Q: What does r²SCAN+rVV10 give for the reaction Ga-O + H2 → Ga-H + H-O of one molecule with one Ga-O bond in amorphous Ga2O3 (at one 1.87 Å bond picked as typical, with the attacked Ga bonded to 4 O, and the leaving O to 3 Ga at angles of 111° and 121° to the bond, at the transition state) (remark: a learned potential made the glass; other bonds change too; reducing the cations instead may be far more favourable)?
A: The Bader charge of the attacked Ga is 1.86 e, the Bader charge of the leaving O is -1.23 e, the Bader charge of the molecule's attacking H is -0.33 e and the Bader charge of the transferred H is 0.32 e.

Q: What does r²SCAN+rVV10 give for the reaction Ga-O + H2O → Ga-OH + H-O of one molecule with one Ga-O bond in amorphous InGaZnO4 (at one 2.13 Å bond picked for a low transition state, with the attacked Ga bonded to 5 O, and the leaving O to 2 Zn, 1 In and 1 Ga at angles of 93°, 121° and 129° to the bond, before the molecule comes) (remark: a learned potential made the glass)?
A: The Bader charge of the attacked Ga is 1.94 e and the Bader charge of the leaving O is -1.26 e.